According to hybrid DFT (HSE06), Sb replacing Sn (Sb_Sn) in ZrPt6Sn (P4/mmm) (1 out of 4) has an average DOS within approximately ±0.4 eV of the Fermi level of 0.193 states/eV per atom. According to r2SCAN+rVV10, the (001) face of BeTlBr3 (C2/m) (10.8 Å thick film) has a γ_surf of 0.14 J/m2. At the r2SCAN+D3(BJ)-ATM level, a 2D sheet of SnBiSbTe4 shows a conduction band minimum below the vacuum level of 4.25 eV. According to DFT-PBEsol, a neutral Zr vacancy (V_Zr) in K2Ag2ZrS4 (C2) (36-atom simulation cell, with respect to the elemental phases) has a formation energy of 8.17 eV. According to hybrid DFT (HSE06), the (100) face of Mo4Cr3 (I4/mmm) (6.0 Å thick film) has an average DOS within approximately ±0.2 eV of the Fermi level of 0.687 states/eV per atom. According to PET-OMat-S (machine-learned potential), neutral Al on the Cu site (Al_Cu) (next to 2 Al and 10 Cu) in Cu7Al (Fm-3m) (32-atom supercell, Cu-rich conditions) has a formation energy of 0.36 eV. At the PBEsol+DMFT level, Al replacing B (Al_B) in MnB2TiO6 (R-3) (7.14% Al substitution) shows a maximum PM-phase persistent d-shell moment of 4.856 μB and an instantaneous d-shell moment (maximum over sites) of 4.870 μB. At the r2SCAN-L level, Ti3VCN3 (R3m) shows an average DOS within approximately ±0.4 eV of the Fermi level of 0.451 states/eV per atom. At the hybrid DFT (HSE06) level, Ti substituting for V (site 2 of 2) in ZrV2 (P63/mmc) (1 in 24) shows an average DOS within approximately ±0.4 eV of the Fermi level of 0.971 states/eV per atom. According to hybrid DFT (HSE06), LiSrMgSiN3 (C2/m) has an electron effective mass of 0.40 m_e. According to hybrid DFT (HSE06), HfTa2NbC4 (R3m) has an average DOS within approximately ±0.4 eV of the Fermi level of 0.248 states/eV per atom. According to mBJ, In replacing Lu (In_Lu) in M'-LuTaO4 (P2/c) (1 out of 4) has a calculated max. energy gap near EF of 5.336 eV and a calculated E_gap (HOMO-LUMO) of 5.336 eV.